Simulation summary

optB86b-vdW predicts that an antiparallel bilayer of ZrS2 on GaSe in AbbA BaC stacking (sites lettered from the bottom, anions in capitals, strained to a common lattice) (remark: not checked against measurements) has a calculated band gap E_g of 0.63 eV.
r2SCAN+rVV10 gives MoO2Cl2 adsorbed on a full inhibitor layer of bis(dimethylamino)dimethylsilane (bound by SiMe2(NMe2)2 + H* → SiC4H12N* + C2H7N; 3.1 per nm²) on amorphous Ta2O5 with 4.7 OH per nm² (1.27 nm² cell) (remark: one patch of a glass that a learned potential made; the slab has a lower form) a nearest-neighbour distance from the molecule's Mo to inhibitor N of 2.35 Å, a precursor Mo height relative to the top of the undisturbed layer (highest heavy atom) of -0.2 Å and a net Bader charge on the adsorbed molecule of -0.22 e.
transition-state theory on rev-vdW-DF2//r2SCAN+rVV10 gives the reaction RuCp2 → C10H9Ru* + H* (by C-H scission, and then H2O leaves to the gas, taking the surface's OH with it; RuCp2 = bis(cyclopentadienyl)ruthenium) on native copper oxide modeled as Cu2O(100) with 5.6 bridging OH nm⁻² (10 Pa gas pressure, 1.43 nm² cell) (remark: this method missed its lab check on sticking probabilities; a lower path may exist; an upper limit) a log10 of the site-normalized net reaction rate in s⁻¹ at 150 °C, with competing channels neglected of -8.6, a log10 of the site-normalized net reaction rate in s⁻¹ at 250 °C, with competing channels neglected of -6.9, a log10 of the site-normalized net reaction rate in s⁻¹ at 350 °C, with competing channels neglected of -5.7 and a log10 of the site-normalized net reaction rate in s⁻¹ at 450 °C, with competing channels neglected of -4.8.
transition-state theory on r2SCAN+rVV10 gives the reaction Si-CH3 + HCl → Si-Cl + CH4 of one molecule with one Si-CH3 bond in hydrogenated amorphous silicon carbide (a-SiC:H, 42 at.% H, Si40C44H60 cell) (at one 1.89 Å bond picked for a low product, with the attacked Si bonded to 4 C, and the leaving C to 3 H and 1 Si at angles of 104°, 109° and 122° to the bond) (remark: not checked against measurements; the glass is a bond-switching model; the highest of 2 saddles; no tunnelling or back reaction) a log₁₀(k_0/s⁻¹) at 25 °C, with the zero-point term absorbed into the prefactor k_0 of 13.0, a log10 of the reaction rate constant k in s⁻¹ at 400 °C, starting from the molecular precursor state beside the bond of 0.1, a log10 of the reaction rate per bond in s⁻¹ at 400 °C, in equilibrium with the gas at 1 bar of -4.4, a log₁₀(k_0/s⁻¹) at 400 °C, with the zero-point term absorbed into the prefactor k_0 of 12.5, a log10 of the reaction rate constant k in s⁻¹ at 900 °C, starting from the molecular precursor state beside the bond of 5.2 and a log10 of the reaction rate per bond in s⁻¹ at 900 °C, in equilibrium with the gas at 1 bar of -0.1.
RPBE-D3//r2SCAN+rVV10 gives SOCl2 adsorbed on hydroxylated anatase TiO2(001), with 4.7 terminal OH per nm² (coverage 0.78 per nm², intact) (remark: not checked against measurements; the real surface's reconstruction is left out) an adsorption energy E_ads (negative = exothermic) of -0.45 eV.
transition-state theory on r2SCAN+rVV10 gives the reaction O-H* + Hf(MeCp)2Me(OMe) → O-Hf(MeCp)2Me* + MeOH (Hf(MeCp)2Me(OMe) = methoxo(methyl)bis(methylcyclopentadienyl)hafnium) at a full inhibitor layer of bis(dimethylamino)dimethylsilane (bound by SiMe2(NMe2)2 + H* → SiC4H12N* + C2H7N; 2.1 per nm²), less one molecule per cell, on a-SiO2 (4.1 OH/nm²) (10 Pa gas pressure, 1.45 nm² cell) (remark: not checked against measurements; one patch of a glass that a learned potential made; the reference layer relaxed to a lower form; the slab has a lower form; with estimated vibrations) an Arrhenius E_a of the reaction from the adsorbed state at 250 °C of 0.71 eV, a log10 A (s⁻¹), reaction from the adsorbed state, 250 °C of 11.2, a log10 of the first-order rate constant for reaction of the adsorbed species, in s⁻¹, at 250 °C of 4.3, a log k_b (base 10, backward reaction, s⁻¹) at 250 °C of 11.4 and a lg of the reactive collision probability at the surface at 250 °C of -6.5.
r2SCAN+rVV10//PBE0-D3(BJ) predicts that the gas-phase reaction Al(C2H5)2(MeCp) → Al(C2H5)(MeCp)(CH2) + CH3 (remark: not checked against measurements) has a molar enthalpy of reaction at 298 K of 311.6 kJ mol⁻¹.
scalar-relativistic MP2 predicts that the K–V pair (neutral atoms, isolated) (lowest electronic state found, relative to the separated-atom limit) (remark: not checked against measurements) has an interaction energy at a separation of 1.2 Å of 34.83 eV, an interaction energy at a separation of 1.3 Å of 23.39 eV, an interaction energy at a separation of 1.4 Å of 16.09 eV, an interaction energy at a separation of 1.5 Å of 10.88 eV, an interaction energy at a separation of 1.6 Å of 7.349 eV and an interaction energy at a separation of 1.8 Å of 3.679 eV.
CCSD(T)//ωB97X-D3(BJ) gives electron-impact dissociative attachment of IrH2F gas forming IrHF and H⁻ (remark: not checked against measurements; a ground state's spin is unsure) a thermochemical onset at 0 K of 2.48 eV.
r2SCAN meta-GGA gives sulfur at the Σ9 (114)[1-10] symmetric tilt grain boundary in fcc iridium (substitutional at an Ir site 1.2 Å from the GB plane, one solute per 1.25 nm²) (remark: this method missed its lab check) a solute binding energy relative to a substitutional site in bulk Ir, negative if bound of -1.30 eV.
RPBE//rev-vdW-DF2 gives the SiHCH2CHCH2* fragmentation step giving CH2CHCH2* + SiH* on a NiSi(111) slab with an Ni/Si mixed termination (remark: not checked against measurements; the surface itself rearranges) a ΔE_rxn (species adsorbed separately) of -0.76 eV.
PBE0-D3(BJ)//ωB97X-D3(BJ) predicts that the splitting of a free TaF5(OH2) molecule into neutral TaF4(OH2) and F fragments (remark: not checked against measurements) has a bond cleavage energy at 0 K of 6.11 eV.